DFT results

compound; system; theory; remark; result
the reaction Rh(acac)3(g) + 3/2 Si2H6(g) → Rh(s) + 3 SiH3OC(CH3)(CHC(CH3)(O))(g); acac: acetylacetonate; RPBE//rev-vdW-DF2; this method missed its lab check, putting depositions too far uphill; "electronic contribution to the reaction energy -1.21 eV; ΔG_rxn (200 °C, each gas at 1 bar) -1.77 eV; ΔG_rxn (300 °C, each gas at 1 bar) -1.89 eV; ΔG_rxn (400 °C, each gas at 1 bar) -2.00 eV"
chlorine replacing one aluminum atom in the outermost layer of the (110) surface of IrAl terminated by aluminum and iridium; chlorine relaxes away from the ideal site; rev-vdW-DF2; -; "perpendicular height of chlorine measured from the outermost atoms of the clean surface 1.26 angstrom; off-site displacement of Cl 1.74 angstrom; shortest Cl–Al distance 2.35 angstrom; shortest Cl–Ir distance 2.65 angstrom; Bader charge on Cl -0.58 e; largest atomic displacement in the host lattice 0.16 angstrom"